Calculated properties

crystal & case & theory & remark & result \\
\hline
V_N near the Al2O3/GaN(0001) interface & 6.1 Å into GaN from interface 2, N-face GaN (000-1) / Al2O3, 4-fold Ga coordination & r2SCAN & one site in one model; shallow levels aren't counted & equilibrium trap charge state with the Fermi level at Ev of GaN 3 e; charge state with the lowest formation energy for EF at the CBM of GaN 1 e \\
Ni at the Σ5 (210)[001] symmetric tilt grain boundary of Rh (fcc) & substitutional solute on the Rh site, 6.19 atoms nm⁻² & PBEsol & the solute changed the boundary's structure; the functionals differ on the solute's moment & Ni dopant magnetic moment 0.00 μ_B \\